r²SCAN on HSE06 geometries predicts that interstitial H next to interstitial H in alpha-quartz SiO2 [P3221] (charge -1, spin 1/2, about C2 symmetry, nucleus: O with 2 Si at 1.61 Å, 3.07 Å from the atom with the most spin, mean of 2 alike) (remark: this charge is never the stable one) has a ¹⁷O quadrupole coupling constant of -5.20 MHz and an atomic spin population (Voronoi partitioning) of 0.004 electrons.